Simulation summary

| Compound | Space group | System | Method | Calculated band gap [eV] |
|---|---|---|---|---|
| Mo3WO12 | #8 | +2.4% biaxial strain in the (001) plane | vdW-DF3-opt2 | 1.66 |
| Au2Ni2AsP | #99 | - | PBEsol+DMFT | 0.00 |